DFT results

Compound & Symmetry & Theory & Result & measured \\
\hline
K2Ge2O5 & P1 & r2SCAN meta-GGA & D_calc 3.21 g/cm³; cohesive energy per atom 4.47 eV per atom & - \\
Mn4NCl5 & C2/m & r²SCAN+U+rVV10 & D_calc 3.62 g/cm³; ΔE vs. competing phases 57 meV atom⁻¹ & - \\
ThNi2Pt3 & P6/mmm, No. 191 & r2SCAN meta-GGA & D_calc 15.64 g/cm³; ΔE vs. competing phases 27 meV atom⁻¹; cohesive energy per atom 6.12 eV per atom; electronic DOS g(E_F) 0.88 per eV per atom & - \\
K2PtP2 & Cmcm, No. 63 & r2SCAN meta-GGA & D_calc 4.08 g/cm³; cohesive energy per atom 3.25 eV per atom; electronic DOS g(E_F) 0.377 per eV per atom & - \\
hexagonal diamond Si & P63/mmc & LAK & D_calc 2.29 g/cm³; ΔE vs. competing phases 17 meV atom⁻¹ & Si (cubic, Fd-3m): density 2.33 g/cm³ (298 K) \\
PoTe2 & P-3m1, No. 164 & vdW-DF-cx & D_calc 7.70 g/cm³; ΔE vs. competing phases -7 meV atom⁻¹; electronic DOS g(E_F) 0.05 per eV per atom & - \\
Cs3Hg2MnCl9 & R-3m, No. 166 & r²SCAN+U+rVV10 & D_calc 4.42 g/cm³; ΔE vs. competing phases 13 meV atom⁻¹ & - \\
Pb2MnTcO6 & P6_3mc, No. 186 & r²SCAN+rVV10 & D_calc 8.63 g/cm³; ΔE vs. competing phases 41 meV atom⁻¹; cohesive energy per atom 4.98 eV per atom & - \\
BaLu2O4 & Cmcm, No. 63 & r2SCAN meta-GGA & D_calc 8.72 g/cm³; ΔE vs. competing phases 45 meV atom⁻¹; cohesive energy per atom 6.68 eV per atom & - \\
Li2Ni3O6 & C2/m & r²SCAN+U & D_calc 4.79 g/cm³; ΔE vs. competing phases 35 meV atom⁻¹ & - \\
ilmenite MgTiO3 & - & r2SCAN meta-GGA & D_calc 3.90 g/cm³; ΔE vs. competing phases -20 meV atom⁻¹; cohesive energy per atom 6.22 eV per atom & density 3.85 g/cm³ (hexagonal, 298 K) \\
PdGa2S4 & I4/m & r²SCAN+rVV10 & D_calc 4.34 g/cm³; ΔE vs. competing phases 27 meV atom⁻¹; cohesive energy per atom 3.95 eV per atom & - \\
La2U2O9 & P-3m1 & r²SCAN+U & D_calc 7.55 g/cm³; ΔE vs. competing phases 246 meV atom⁻¹ & - \\
LuAl2B6 & Pmma, No. 51 & GGA-PBE & D_calc 5.76 g/cm³; ΔE vs. competing phases 22 meV atom⁻¹; cohesive energy per atom 5.71 eV per atom; electronic DOS g(E_F) 0.14 per eV per atom & - \\
Sr2ScOsO6 & P-1, No. 2 & r2SCAN meta-GGA & D_calc 6.59 g/cm³; ΔE vs. competing phases -100 meV atom⁻¹; cohesive energy per atom 6.07 eV per atom & - \\
V2Co3RhGa2 & P4_2/mcm, No. 132 & GGA-PBE & D_calc 8.64 g/cm³; ΔE vs. competing phases 28 meV atom⁻¹; cohesive energy per atom 4.94 eV per atom; electronic DOS g(E_F) 0.48 per eV per atom & - \\
Ta4PtB4 & Pmmn & GGA-PBE & D_calc 14.99 g/cm³; ΔE vs. competing phases 9 meV atom⁻¹; cohesive energy per atom 7.79 eV per atom; electronic DOS g(E_F) 0.27 per eV per atom & - \\
FeV3O9 & C2/c, No. 15 & r²SCAN+U & D_calc 2.94 g/cm³; ΔE vs. competing phases 12 meV atom⁻¹ & - \\
La2MnO4 & Cmce, No. 64 & r²SCAN+U & D_calc 6.40 g/cm³; ΔE vs. competing phases 73 meV atom⁻¹ & - \\
CsLiAu2Te2 & Cccm, No. 66 & r²SCAN+rVV10 & D_calc 7.00 g/cm³; cohesive energy per atom 3.18 eV per atom & - \\
Rh2VSn & I4/mmm, No. 139 & r2SCAN meta-GGA & D_calc 10.23 g/cm³; ΔE vs. competing phases -24 meV atom⁻¹; cohesive energy per atom 5.19 eV per atom; electronic DOS g(E_F) 0.37 per eV per atom & - \\
As2Te2S & C2, No. 5 & rev-vdW-DF2 & D_calc 5.20 g/cm³; ΔE vs. competing phases 76 meV atom⁻¹ & - \\
Tl2Au4Se3 & Pmmn, No. 59 & r²SCAN+rVV10 & D_calc 10.58 g/cm³; ΔE vs. competing phases -9 meV atom⁻¹; cohesive energy per atom 3.36 eV per atom & - \\
hcp Ni & - & r2SCAN meta-GGA & D_calc 9.24 g/cm³; cohesive energy per atom 4.61 eV per atom; electronic DOS g(E_F) 1.534 per eV per atom & Ni (Fm-3m): cohesive energy 4.38 eV per atom (heat of atomization); Ni (fcc, Fm-3m): density 8.9 g/cm³ (298 K) \\
Cd(NH3)I2 & Cm & optB86b-vdW & D_calc 4.43 g/cm³; ΔE vs. competing phases -7 meV atom⁻¹ & - \\
β-KBH4 & - & GGA-PBE & D_calc 1.19 g/cm³; ΔE vs. competing phases -203 meV atom⁻¹; cohesive energy per atom 3.10 eV per atom & KBH4 (cubic, Fm-3m): density 1178 kg/m³ (298 K) \\
SrCrHO2 & P4/mmm, No. 123 & r2SCAN meta-GGA & D_calc 5.23 g/cm³; cohesive energy per atom 4.80 eV per atom & - \\
Li5Al2Mo3O10 & Cmc2_1, No. 36 & r²SCAN+U & D_calc 4.82 g/cm³; ΔE vs. competing phases 52 meV atom⁻¹ & - \\
CaFe2S4 & I422, No. 97 & r2SCAN meta-GGA & D_calc 3.12 g/cm³; ΔE vs. competing phases 41 meV atom⁻¹; cohesive energy per atom 4.36 eV per atom & - \\
LiCaN & R-3m, No. 166 & r2SCAN meta-GGA & D_calc 2.53 g/cm³; cohesive energy per atom 3.49 eV per atom & - \\
NaMnSi2O6 & C2/c, No. 15 & r2SCAN meta-GGA & D_calc 3.60 g/cm³; ΔE vs. competing phases -15 meV atom⁻¹; cohesive energy per atom 5.74 eV per atom & density 3.61 g/cm³ (namansilite (pyroxene)) \\
Cs6SnI2 & Fm-3m, No. 225 & GGA-PBE & D_calc 2.93 g/cm³; ΔE vs. competing phases 231 meV atom⁻¹; cohesive energy per atom 1.66 eV per atom; electronic DOS g(E_F) 0.31 per eV per atom & - \\